We ran WC on a film with its surfaces parallel to the (101) planes of NiFe (about 8 Å thick, with ruthenium in place of the outermost iron) and found that its net magnetic moment is 1.09 μB per atom.

We ran optB88-vdW on HfTaW$_2$O$_8$ in P-1 and found that its density of states within about 0.4 eV of the Fermi level is 0.482 states/eV per atom.

We ran DFT (PBE) on the (110) facet of diamond cubic Si in Fd-3m (H-terminated 5.8 Å slab) and found that its surface energy relative to the bulk and H2 molecules is 0.134 J/m².

We ran DFT (PBEsol) on the (11-20) facet of LaHg$_2$ in P6/mmm (12.5 Å thick film) and found that its surface energy is 1.00 J/m².

When the (001) surface of Ta in Im-3m (14.8 Å film) is calculated with LDA (VWN) (remark: doubtful: it includes the strain energy of another functional's geometry), the surface energy is 2.86 J/m². In the lab, Ta (bcc, Im-3m) shows a mean surface energy of 2.8 J/m².

When a film with its surfaces parallel to the (110) planes of InZrCN (thickness ≈ 9 Å, indices referred to the ordered cell, Tl substituted for the outermost In) is calculated with DFT (PBE), the density of states within about 0.2 eV of the Fermi level is 0.375 states/eV per atom.

We ran PET-MAD-S 1.6 (machine-learned potential) on In$_2$GaNAs$_2$ in I-4m2 and found that its volume is 21.8 Å³ per atom.

We ran DFT (PBEsol) on the (110) facet of L10 TiAl (10.0 Å thick film) and found that its calculated band gap is 0.00 eV. When bulk TiAl (phase not stated) is measured, the band gap is 0 eV (metallic, no gap).